Computed values

* triclinic PaSe₄Br₆ (P-1, triclinic): r2SCAN+rVV10 electron mass 4° off the [111] direction 9.4 m₀
* hexagonal Ba₅P₃ (P6₃/mcm, hexagonal): r2SCAN+rVV10 in-plane (ab) electron effective mass 1.4 m₀, m_e*[001] 0.33 m₀
* monoclinic K₂Hg₂NiBr₈ (C2/m, monoclinic): r2SCAN+U+rVV10 m_e* (18° from [001]) 5.4 m₀, effective mass of conduction electrons along a direction inclined 18° to the reciprocal lattice vector a* 14 m₀, electron m* (∥ b) 32 m₀
* monoclinic Cs₃BiF₇ (Cm, monoclinic): DFT (r2SCAN) electron mass parallel to the a-axis 4.2 m₀, electron m* (∥ b) 16 m₀
* monoclinic V₃O₇ (P2₁, monoclinic): r2SCAN+U electron m* (∥ b) 1.6 m₀, m_e* (12° from [100]) 1.9 m₀, m_e* (12° from c*) 5.1 m₀
* Na2CrF8 (C2/m): DFT (r2SCAN) m_e*[001] 6.0 m₀, electron effective mass perpendicular to the bc plane 36 m₀, electron m* (∥ b) 49 m₀
* monoclinic Cu₃TiO₄ (C2/m, monoclinic): r2SCAN+U electron m* (∥ b) 5.0 m₀, m_e* (5° from [001]) 7.2 m₀, effective mass of conduction electrons along a direction inclined 5° to the reciprocal lattice vector a* 28 m₀
* orthorhombic Ra₂BiF₈ (Imm2, orthorhombic): DFT (r2SCAN) electron m* (∥ b) 11 m₀, electron mass parallel to the a-axis 36 m₀, m_e*[001] 45 m₀
* tetragonal Ba₂CoN₂ (I4/mmm, tetragonal): DFT (r2SCAN) in-plane (ab) electron effective mass 1.6 m₀, m_e*[001] 4.9 m₀
* K2NpI2Cl4 (C2/m): r2SCAN+rVV10 m_e* (23° from c*) 13 m₀, electron m* (∥ b) 36 m₀
* monoclinic SmVO₃ (P2₁/c, monoclinic): r2SCAN+U m_e* (21° from c*) 4.5 m₀, electron mass 16° off the [10−1] direction 7.0 m₀, electron m* (∥ b) 9.0 m₀
* monoclinic FeO₃ (C2/m, monoclinic): r2SCAN+U+rVV10 electron m* (∥ b) 0.79 m₀, m_e* (8° from c*) 10 m₀, m_e* (8° from [100]) 20 m₀
* triclinic RbAgOsCl₆ (P1, triclinic): r2SCAN+rVV10 electron mass parallel to the a-axis 2.3 m₀
* Li2IrO3 (P-1): DFT (r2SCAN) electron mass 15° off the [101] direction 3.0 m₀, electron effective mass m* along a direction tilted 5° from the reciprocal axis b* 7.6 m₀, electron mass 13° off the [10−1] direction 22 m₀
* monoclinic MoS₂Cl₃ (P2₁/c, monoclinic): r2SCAN+U+rVV10 m_e* (5° from [100]) 1.2 m₀, m_e* (5° from c*) 4.3 m₀, electron m* (∥ b) 5.2 m₀
* monoclinic Rb₃FeSe₄ (C2, monoclinic): r2SCAN+rVV10 m_e* (30° from c*) 2.0 m₀, electron mass 10° off the [10−1] direction 4.6 m₀, electron m* (∥ b) 7.8 m₀